Na2As in #189 was studied in r2SCAN, where its enthalpy of formation equals -0.46 eV per atom.
AlAuO2 in #131 was studied in r2SCAN+rVV10, where its enthalpy of formation equals -1.96 eV per atom.
RbB4N4 in #187 was studied in r2SCAN, where its enthalpy of formation equals -1.20 eV per atom.
Within HSE06, Ru4Te7Se in #146 is found to have an enthalpy of formation of -0.56 eV per atom.
Within r2SCAN, PrK2SbS4 in #5 is found to have an enthalpy of formation of -1.46 eV per atom.
PbAs2O6 in #162 was studied in r2SCAN, where its enthalpy of formation equals -1.39 eV per atom.
Within r2SCAN, Ti10Co2N5TeI2 in #115 is found to have an enthalpy of formation of -1.23 eV per atom.
Within r2SCAN+rVV10, Ga2SbAs in #31 is found to have an enthalpy of formation of -0.30 eV per atom.
Cu2MnSnO4 in P2/m was studied in r2SCAN, where its enthalpy of formation equals -1.34 eV per atom.
Within r2SCAN+rVV10, PtTe6 in R-3 is found to have an enthalpy of formation of -0.12 eV per atom.
rutile HfO2 in P42/mnm was studied in r2SCAN, where its enthalpy of formation equals -3.76 eV per atom. In the lab, HfO2 (monoclinic, P21/c) shows a formation enthalpy of -1140 kJ/mol (298 K).
Within r2SCAN+rVV10, spinel zinc thioaluminate is found to have an enthalpy of formation of -1.22 eV per atom.
Within r2SCAN, Sc2ZnB6 in Pbam is found to have an enthalpy of formation of -0.58 eV per atom.
Within r2SCAN, SnZnK2Se4 in #125 is found to have an enthalpy of formation of -1.00 eV per atom.
Bi2Li4O in #65 was studied in vdW-DF3-opt2, where its enthalpy of formation equals -1.05 eV per atom.
Cs5TlSc2B4O12 in #1 was studied in r2SCAN, where its enthalpy of formation equals -2.56 eV per atom.
RuTl2O4 in #62 was studied in r2SCAN, where its enthalpy of formation equals -0.89 eV per atom.
Within r2SCAN, Mg2Na2N in #166 is found to have an enthalpy of formation of -0.31 eV per atom.
nitrosonium hexafluorophosphate ((NO)(PF6)) in #8 was studied in HSE06+D3, where its enthalpy of formation equals -2.05 eV per atom.
Within r2SCAN+rVV10, TcMo2 in #164 is found to have an enthalpy of formation of 0.04 eV per atom.
Within r2SCAN, indium monoxide (InO) in #194 is found to have an enthalpy of formation of -1.45 eV per atom.
TlK2P7 in #9 was studied in r2SCAN+rVV10, where its enthalpy of formation equals -0.33 eV per atom.
Within r2SCAN+rVV10, InBiS in #12 is found to have an enthalpy of formation of -0.43 eV per atom.
Be3Na3GeAs2 in #189 was studied in r2SCAN, where its enthalpy of formation equals -0.29 eV per atom.
NaN in #62 was studied in r2SCAN, where its enthalpy of formation equals -0.09 eV per atom.
Within r2SCAN, Zn2CdS3 in #9 is found to have an enthalpy of formation of -0.91 eV per atom.
Co4MnHf in #216 was studied in r2SCAN, where its enthalpy of formation equals -0.27 eV per atom.
Within r2SCAN, IrRhW2 in #25 is found to have an enthalpy of formation of -0.23 eV per atom.
MoO2F in #123 was studied in r2SCAN, where its enthalpy of formation equals -2.26 eV per atom.
NbLi6Te4I3 in #146 was studied in r2SCAN, where its enthalpy of formation equals -1.03 eV per atom.
MoNS in #166 was studied in r2SCAN+rVV10, where its enthalpy of formation equals -0.66 eV per atom.
ScSiSe3 in #148 was studied in r2SCAN, where its enthalpy of formation equals -1.22 eV per atom.